r2SCAN+rVV10 on r2SCAN geometries run on silicon (100) (clean p(2×2) buckled-dimer starting surface, added chlorine coverage 10.2 nm⁻²), one impact of a neutral 35 eV Ar atom, θi = 0°, b = 1.55 Å from Cl at −0.7 Å and 1.81 Å from Cl at −1.9 Å relative to the top, T_slab = 0 K (remark: not checked against measurements; a longer run might end differently; one trajectory, not a mean) finished: energy of the relaxed post-impact slab and all outgoing species at rest, relative to the initial slab plus the isolated projectile = 4.12 eV